## Os2TaHf (space group Fm-3m)
r²SCAN+rVV10 results
heat of formation: -0.50 eV/atom

## ThPb2O4 (space group R-3m)
r²SCAN results
magnetic moment per atom: 0.00 μB per atom